DFT results

Formula; Case; Theory; Remark; Isotropic ²⁹Si hyperfine coupling a [MHz]; Axial ²⁹Si hyperfine coupling b (A∥ = a + 2b) [MHz]
Si-I; interstitial titanium atom, charge +1, spin 3/2, about Td symmetry, nucleus: Si with 4 Si at 2.35 to 2.36 Å, 5.95 Å from the atom with the most spin, mean of 12 alike; r2SCAN on HSE06 geometries; the isotropic part lacks core polarization; -2.94; -0.22